Ba₂SiS₄ (P2₁/m, monoclinic), neutral Si-site vacancy (VSi), 28-atom cell, from the pure elements / r²SCAN+D3(BJ)-ATM / formation energy: 5.0 eV
K₂VBr₆ (Fm3̄m, cubic), neutral vanadium-site vacancy (v_V), 36-atom cell, from the pure elements / DFT (PBEsol) (remark: doubtful) / formation energy: 6.6 eV
IrPd₂Te₆ (P3̄1m, trigonal), neutral Te-site vacancy (VTe), 27-atom cell, from the pure elements / r²SCAN+SOC (remark: doubtful: it includes the strain energy of another functional's geometry) / formation energy: 1.8 eV
Zr₄NbCN₄ (R3̄m, rhombohedral), neutral B interstitial (Bᵢ), 30-atom cell, from the pure elements / AM05 (remark: doubtful: it includes the strain energy of another functional's geometry) / formation energy: 3.5 eV
TiCo₂Pt (P4₂/mmc, tetragonal), neutral Pt-on-Ti antisite defect (PtTi), 32-atom cell, from the pure elements / DFT (PBEsol) / formation energy: 2.5 eV
K4RuN6O12 (R-3), neutral K vacancy (site 1 of 2), 46-atom cell, from the pure elements / MACE-MPA-0 (machine-learned potential) / formation energy: 3.1 eV
Ti₅Ni₅Ge₆ (Pm, monoclinic), neutral Ge-on-Ni antisite defect (GeNi) (site 2 of 4), 32-atom cell, from the pure elements / PET-OMat-S (machine-learned potential) / formation energy: 0.4 eV
Zr10AlSnSb4 (C2), neutral Sb interstitial, 32-atom cell, from the pure elements / r²SCAN+SOC (remark: doubtful: it includes the strain energy of another functional's geometry) / formation energy: 3.3 eV
K2NaGaI4 (P2/m), neutral I vacancy (next to 2 Ga, 3 K and 1 Na), 32-atom cell, from the pure elements / DFT (PBEsol) / formation energy: 3.3 eV
Ba₂Pt₃PdGe₄ (P4̄m2, tetragonal), neutral Ba-site vacancy (VBa), 30-atom cell, from the pure elements / HSE06 hybrid DFT (remark: doubtful: it includes the strain energy of another functional's geometry) / formation energy: 3.7 eV
Mg₂RuPt₉ (P4/mmm, tetragonal), neutral Mg-site vacancy (VMg), 24-atom cell, from the pure elements / DFT (PBEsol) / formation energy: 3.3 eV
LaPdCd (P31m, trigonal), neutral native Pd interstitial (Pdᵢ), 27-atom cell, from the pure elements / r²SCAN+SOC (remark: doubtful: it includes the strain energy of another functional's geometry) / formation energy: 0.6 eV
Ga₃AlP₂Sb₂ (Pm, monoclinic), neutral Ga-site vacancy (VGa) (site 1 of 3), 32-atom cell, from the pure elements / r2SCAN meta-GGA / formation energy: 2.3 eV
Te₂As₂Se, neutral As-on-Se antisite defect (AsSe) in a sheet, 60-atom cell, from the pure elements / DFT (PBEsol) / formation energy: 1.1 eV
K2NaInP2 (C2/c), neutral H interstitial, 24-atom cell, from the pure elements / AM05 (remark: doubtful: it includes the strain energy of another functional's geometry) / formation energy: 1.0 eV
FeCoPt2 (Cm), neutral Pt vacancy (next to 4 Co, 3 Fe and 5 Pt), 36-atom cell, from the pure elements / r2SCAN meta-GGA (remark: doubtful: this method may have relaxed the cell to another structure than the given one) / formation energy: 2.0 eV